[r2SCAN] tetragonal Y2ScRh3 (space group P4/mmm): CIELAB lightness = 73, redness (a*) = 4, CIE b* = 17, C* value in CIELAB color space = 18
[r2SCAN+rVV10] Cs3RuO3 (space group Cmcm): stiffness matrix element C44 = 10.0 GPa, stiffness matrix element C55 = 8.7 GPa, stiffness matrix element C66 = 6.6 GPa
[r2SCAN] tetragonal Ca2AgGa6Sn (space group P-4m2): real part of the dielectric function at 633 nm = 0.71, Im(ε) at 633 nm = 26
[r2SCAN] tetragonal Tl2NpF6 (space group P42/mnm), Mössbauer signal from 237Np nuclei: isomeric shift of Np referred to NpAl2 = -6 mm/s
[r2SCAN] orthorhombic Fe3Pt4Zn (space group Pmmm): V_zz(Zn) = -1.09 ×10²¹ V/m², η of the EFG at Zn = 0.30, magnitude of e²qQ/h at the Zn site = 3.22 MHz, position of the highest-frequency peak in the zinc NQR spectrum = 0.949 MHz
[r2SCAN shifted to the HSE06 gap] rhombohedral Ca6N2Se3 (space group R-3c): n_∞ = 2.31, optical dielectric constant = 5.32, refractive index at 589 nm = 2.45, long-wavelength Δn = 0.031, birefringence value (Δn) at λ = 589 nm = 0.041, threshold energy for direct absorption of 1 per micrometer = 3.18 eV
[r2SCAN] orthorhombic Co5Ir (space group Cmmm): Co 3d partial density of states at the Fermi level per eV per Co atom = 0.68, Ir 5d partial density of states at the Fermi level per eV per Ir atom = 0.67
[r2SCAN] Sr3Mg4 (space group I4/mmm): imaginary part of the interband dielectric function at 0.5 eV = 51, imaginary part of the interband dielectric function at 0.75 eV = 35, imaginary part of the interband dielectric function at 1 eV = 34, imaginary part of the interband dielectric function at 1.25 eV = 19, imaginary part of the interband dielectric function at 1.5 eV = 15, imaginary part of the interband dielectric function at 2 eV = 10
[r2SCAN] tetragonal Pd6SnAs (space group P4/mmm): atomic volume = 15.6 Å3/atom
[r2SCAN] hexagonal Hf2Be17 (space group P63/mmc): reflectivity (450 nm) = 53 %, reflectivity (550 nm) = 49 %, reflectivity (633 nm) = 52 %, reflectivity (650 nm) = 52 %
[r2SCAN] orthorhombic LaY2Sn (space group Cmcm): ω_p = 1.80 eV, r.m.s. Fermi speed = 2.29 ×10⁵ m/s, electrical resistivity times electron MFP = 37.8 ×10⁻¹⁶ Ω m², min. plasma freq. = 1.48 eV, ħω_p (max) = 1.96 eV, figure of merit ρλ along the optimal transport axis = 31.0 ×10⁻¹⁶ Ω m²
[r2SCAN] Ta2Rh3Ir3 (space group Pmmm): stiffness matrix element C11 = 518 GPa, stiffness matrix element C12 = 209 GPa, stiffness matrix element C13 = 230 GPa, stiffness matrix element C22 = 517 GPa, stiffness matrix element C23 = 220 GPa, stiffness matrix element C33 = 512 GPa
[r2SCAN+rVV10] orthorhombic BaCuScTeSe2 (space group Cmcm): atomic volume = 26.1 Å3/atom
[r2SCAN] orthorhombic ThRu2B2 (space group Fddd): calculated E_g = 0.00 eV
[r2SCAN] TaCoAl5 (space group P4/mmm): imaginary part of the interband dielectric function at 3 eV = 13, imaginary part of the interband dielectric function at 5 eV = 14
[r2SCAN+rVV10] orthorhombic K2Ag2HfTe4 (space group C222): electron DOS mass m_de = 0.59 m_e, effective density of states in the conduction band at 300 K = 1.1e+19 cm⁻³, ΔE to next CB = 0.49 eV, valence-band hole effective mass = 0.68 m_e, hole DOS effective mass = 0.75 m_e, effective density of states in the valence band at 300 K = 1.6e+19 cm⁻³
[r2SCAN] orthorhombic EuFe2Al8 (space group Pbam): atomic volume = 16.4 Å3/atom
[r2SCAN] hexagonal Hf3Ni4Si2 (space group P-62m): V_zz(Hf) = 5.42 ×10²¹ V/m², η of the EFG at Hf = 0.44, magnitude of e²qQ/h at the Hf site = 442 MHz, position of the highest-frequency peak in the hafnium NQR spectrum = 92.7 MHz, V_zz(Si) = -1.54 ×10²¹ V/m², η of the EFG at Si = 0.00
[r2SCAN] monoclinic AgPdF4 (space group P21/c): stiffness matrix element C44 = 24.1 GPa, stiffness matrix element C55 = 14.1 GPa, stiffness matrix element C66 = 33.3 GPa, stiffness matrix element C15 = 10.7 GPa, stiffness matrix element C25 = 6.3 GPa, stiffness matrix element C35 = 16.1 GPa
[r2SCAN] Cu2GaSe2S (space group Cc) (remark: metallic, and in good metals electrons carry most of the heat): bulk-to-shear modulus ratio = 2.80, longitudinal sound velocity = 4.59 km/s, sound velocity v_T (shear mode) = 2.26 km/s, v_m = 2.54 km/s, Debye temperature = 277 K, minimal lattice thermal conductivity (k_min) = 0.68 W/m·K
[r2SCAN] VNi6Rh2 (space group C2/m): n(V 3d) per atom summed over filled states = 3.9, centroid of the occupied V 3d PDOS (E_F = 0) = -2.61 eV, n(Ni 3d) per atom summed over filled states = 8.8, centroid of the occupied Ni 3d PDOS (E_F = 0) = -2.25 eV, n(Rh 4d) per atom summed over filled states = 8.3, centroid of the occupied Rh 4d PDOS (E_F = 0) = -3.32 eV
[r2SCAN] monoclinic Hf3TiPt4 (space group Pm): N(E_F) = 0.60 per eV per atom
[r2SCAN+U+rVV10] KAg2MoCl8 (space group P-1): magnetic moment at the Ag site = -0.18 μ_B, magnetic moment at the Mo site = 1.43 μ_B
[r2SCAN] cubic NdRh3C (space group Pm-3m): spectral position of the reflectivity minimum = 690 nm, reflectance at the dip minimum = 49 %